DFT results

Q: What does PBEsol give for a Sn atom occupying a Ta lattice site in ordered Ta0.5Nb0.5C in P3m1 (1 out of 9)?
A: The density of electronic states g(E) within roughly 0.4 eV on either side of the Fermi level is 0.611 states/eV per atom.

Q: What does LDA give for a Bi atom occupying a Ge lattice site (site 1 of 2) in ordered Ge0.4Sn0.6 in C2/m (1 out of 12)?
A: The density of electronic states g(E) within roughly 0.4 eV on either side of the Fermi level is 0.173 states/eV per atom.

Q: What does PBE give for a neutral vacancy on the N sublattice (site 3 of 3) in C1 Hf3 N5 Zr3 in P2/m (supercell size: 24 atoms)?
A: The density of electronic states g(E) within roughly 0.4 eV on either side of the Fermi level is 0.297 states/eV per atom.

Q: What does PBE give for ordered EuSe0.5S0.5 in P4/mmm (remark: doubtful)?
A: The density of electronic states g(E) within roughly 0.4 eV on either side of the Fermi level is 0.248 states/eV per atom and the spin polarization near the Fermi level is 81.62 %.

Task: estimate the LDA result for a neutral vacancy on the Zr sublattice in Al1 Hf1 Zr1 in Ima2 (supercell size: 24 atoms).
Answer: density of electronic states g(E) within roughly 0.4 eV on either side of the Fermi level 0.949 states/eV per atom

Task: estimate the optB88-vdW result for a Ta atom occupying a Zr lattice site (site 2 of 2) in ordered Zr0.5Ti0.5Mg0.75Cd0.25 in I4mm (with 10% tantalum).
Answer: density of electronic states g(E) within roughly 0.4 eV on either side of the Fermi level 0.711 states/eV per atom

Q: What does PBE give for ordered HfZr0.5Ti1.5CN2 in Amm2 (remark: doubtful: the k-mesh, or the interpolation on it, may be too coarse)?
A: The density of electronic states g(E) within roughly 0.4 eV on either side of the Fermi level is 0.317 states/eV per atom.

Q: What does r2SCAN give for a neutral interstitial N atom in Ir3 O8 Sn1 in P2/m (supercell size: 24 atoms)?
A: The density of electronic states g(E) within roughly 0.4 eV on either side of the Fermi level is 0.346 states/eV per atom.

Q: What does r2SCAN give for C2 Nb1 Sc1 in R-3m?
A: The density of electronic states g(E) within roughly 0.4 eV on either side of the Fermi level is 0.154 states/eV per atom.

Task: estimate the LDA result for a Ta atom occupying a Hf lattice site (site 1 of 2) in Ni3Ti-type HfPd3 (with 25% tantalum).
Answer: density of electronic states g(E) within roughly 0.4 eV on either side of the Fermi level 0.302 states/eV per atom

Task: estimate the PW91 result for a Zn atom occupying an Al lattice site in beta-lithium aluminide in Fd-3m (with 12.5% zinc) (remark: doubtful).
Answer: density of electronic states g(E) within roughly 0.4 eV on either side of the Fermi level 0.170 states/eV per atom

Task: estimate the PBE result for a neutral vacancy on the C sublattice (site 1 of 2) in ordered Mg0.5Hg0.5B2C2 in P2/m (supercell size: 40 atoms).
Answer: density of electronic states g(E) within roughly 0.4 eV on either side of the Fermi level 0.158 states/eV per atom